DFT results

Q: What does DFT-r2SCAN give for ZrNiCuAl (space group P63mc)?
A: The formation enthalpy is -0.52 eV per atom.

Task: estimate the r²SCAN+rVV10 result for C3H9SBr (space group P21/m).
Answer: formation enthalpy -0.22 eV per atom

Task: estimate the DFT-r2SCAN result for ScZrTiAl (space group P4/nmm).
Answer: formation enthalpy -0.23 eV per atom

Q: What does r²SCAN+rVV10 give for C9H11FN2O3 (space group P-1)?
A: The formation enthalpy is -0.40 eV per atom.